Simulation summary

| Crystal | Space group | Method | Remark | Longitudinal speed of sound in a polycrystal [km/s] | Transverse speed of sound in a polycrystal [km/s] | Elastic Debye temperature [K] |
|---|---|---|---|---|---|---|
| Sr3SnS | Pm-3m | optB86b-vdW | - | 4.136 | 2.481 | 249.1 |
| Fe4Pt3Pd | Pmmm | DFT-PBEsol | - | 5.058 | 2.724 | 381.5 |
| Cs2NaAgF6 | Fm-3m | SevenNet-0 (machine-learned potential) | - | 3.237 | 1.794 | 224.8 |
| PdAu4Ag | F-43m | EAM (force field) | - | 3.387 | 1.420 | 184.1 |
| PdNi4Ag | F-43m | EAM (force field) | - | 4.819 | 2.470 | 350.7 |
| TaNbB4 | Cmmm | DFT-PBEsol | - | 7.835 | 4.688 | 740.8 |
| Co7Ni | Fm-3m | SevenNet-0 (machine-learned potential) | - | 5.032 | 2.525 | 379.6 |
| MnRuFeAl | F-43m | MACE-MPA-0 (machine-learned potential) | not the ground state | 6.186 | 3.322 | 471.3 |
| Co3Pd | Pmmn | DFT-r2SCAN | - | 5.613 | 2.832 | 414.2 |
| TlYbBr3 | Pm-3m | WC | - | 2.428 | 1.269 | 129.5 |
| Ag3BiO4 | P-43m | MACE-MPA-0 (machine-learned potential) | - | 3.286 | 1.166 | 150.8 |
| ordered InP0.5As0.5 | P-4m2 | DFT-r2SCAN | - | 4.527 | 2.484 | 274.5 |
| CoPtAg2Al4 | P4mm | DFT-r2SCAN | - | 4.914 | 2.435 | 333.2 |
| CsYbBr3 | Pm-3m | DFT-PBEsol | - | 2.917 | 1.644 | 166.6 |
| MgZnLa2In2 | Cmcm | DFT-PBEsol | doubtful: it relaxed to a cell whose proportions differ from the given one's by over 8% | 3.577 | 1.901 | 211.9 |
| Co5NiTe8 | F-43m | MACE-MPA-0 (machine-learned potential) | - | 4.291 | 2.264 | 272.4 |